Calculations on Si: silicon with 2 Al and 1 P added, and 4 Si removed, in charge state −2, structure 8aa329 with our DFT code (PBEsol) yield a ΔE vs. initial structure of 0.16 eV.
With r2SCAN+rVV10, we obtain for triclinic SnRu6Mo12Se24 (P-1) a formation energy of -0.6 eV per atom.
With VASP (PBEsol with hybrid band edges), we obtain for 10^19.45 cm⁻³ Ga-doped Si–28 at.% Ge grown at a temperature of 900 °C a decimal logarithm of the hole number density per cubic centimetre of 19.45, an acceptor level above the valence band maximum of 0.0333 eV and a supersaturation expressed as a chemical potential difference of -0.224 eV.
Calculations on monoclinic Rb3Cu8S6 (C2/m) with DFT-r2SCAN yield a total magnetic moment per atom of 0.0 μB/atom.
With derived from a search for surface states (r2SCAN), we obtain for Y2Te3 (C2/m) a fraction of the bulk semilocal band gap retained at the surface of 100 %.
Calculations on cubic Li2PbSn (Fm-3m) with DFT-PBE yield a calculated electronic band gap of 0.0 eV.
Calculations on Ga-doped Si (N_Ga = 1 × 10¹⁷ cm⁻³, strain ε = +0.3%) with VASP (PBEsol) yield a binding energy of 43.2 meV, a root mean square (RMS) radius of 2.55 nm and a carrier freeze-out temperature of 161 K.
Calculations on rhombohedral Ti2WB6 (R-3m) (compare: mixture) with BEEF-vdW against the same mixture yield a BEEF-vdW energy relative to the mixture of competing phases of 26 meV/atom.
Calculations on cubic Ac2ZnTiO6 (Fm-3m) with r2SCANh yield an average volume per atom of 13 Å^3/atom.
With PBE phonon scattering with HSE06-matched bands in an energy-diffusion equation, we obtain for 0.5-micron-thick AlIn3As3P with 1E15/cm³ doping an electron drift velocity at breakdown of 0.474 10⁷ cm/s.
Calculations on 21 µm of 3C-BN, doped to 2e15 cm⁻³ with Golden-rule ionisation rates on PBE orbitals with energies corrected to HSE06 yield an Eth,h of 7.93 eV.
Calculations on tBu2Si(OMe)2 at 200 °C with B3LYP-D3(BJ) energies with OrbMol vibrations in transition-state theory yield a log₁₀(selectivity for oxide) of 5.31.
With VASP (PBEsol with hybrid band edges), we obtain for Ge:Ga ([Ga] = 10^20.02 cm⁻³) grown at 750 °C a decimal logarithm of the hole number density per cubic centimetre of 20.02, a log10 of the compensating charge density in e/cm³ of 12.72, a log₁₀ solid solubility (cm⁻³) of 20.54 and a supersaturation expressed as a chemical potential difference of -0.328 eV.
With optB86b-vdW, we obtain for orthorhombic ThTeSe4 (Cmc2_1) an average volume per atom of 32 Å^3/atom.
With DFT-r2SCAN, we obtain for cubic antiperovskite Ca3PbO a calculated electronic band gap of 0.2 eV.
With r2SCAN+rVV10, we obtain for tetragonal Os2TlP2 (I4/mmm) a total magnetic moment per atom of 0.0 μB/atom.
Calculations on tetragonal ErHS (P4/nmm) with DFT-r2SCAN yield an area-averaged γ of the equilibrium crystal shape (ECS) of 0.69 J/m2, a fraction of the Wulff shape covered by the predominant {hkl} family of 45 %, an equilibrium crystal shape (ECS) flatness of 2.16, a Wulff shape elongation of 1, a sphericity Ψ of the equilibrium particle shape of 0.82 and a formation energy of a 5 nm nanoparticle of -1.609 eV per atom.
With rev-vdW-DF2, we obtain for rhombohedral TlSbO3 (R-3) a total magnetic moment per atom of 0.0 μB/atom.
With DFT-r2SCAN, we obtain for orthorhombic Ba3WN4 (Pbca) a volumetric mass density of 6.24 g/cm3, an E_compound − E_competing phases of -193 meV/atom and a cohesive energy (E_coh) of 5.29 eV per atom.
Calculations on an orthorhombic Tm2AlSi2(010) slab (Immm) with DFT-r2SCAN yield an E_vac − EF of 4.4 eV.
Calculations on rhombohedral SnSi4O(AsO4)6 (R-3c) with DFT-r2SCAN yield a calculated electronic band gap of 4.0 eV.
With DFT-r2SCAN, we obtain for TlMo6Se8 (R-3) a volumetric mass density of 7.02 g/cm3, an E_compound − E_competing phases of 44 meV/atom, a cohesive energy (E_coh) of 4.34 eV per atom and a density of states at the Fermi level of 0.59 per eV per atom.
With VASP (PBEsol with hybrid band edges), we obtain for SnS, doped with 10^19.95 cm⁻³ Na, grown at 375 °C with anion share 1 a decimal logarithm of the hole number density per cubic centimetre of 19.95, an acceptor level above the valence band maximum of 0.00140 eV, a log₁₀ solid solubility (cm⁻³) of 19.94 and a supersaturation expressed as a chemical potential difference of 0.00446 eV.
With DFT-HSE06, we obtain for BaUO4 (R-3m) a calculated direct gap Eg^dir of 3.71 eV.